DFT results

| Formula | Space group | Method | Magnetic moment [Bohr magnetons per atom] |
|---|---|---|---|
| V5WCr6 | Cmmm | r2SCAN meta-GGA | 0.28 |
| Ba2NpAmO6 | C2/m | r²SCAN+U | 0.80 |